First-principles data

## RbSn2VBr8 [P-1]
r2SCAN + SOC results
vanadium orbital moment m_orb for the [−0.31 1 0.50] spin direction: -0.030 Bohr magnetons
vanadium orbital moment m_orb for the [1 0.45 0] spin direction: -0.016 Bohr magnetons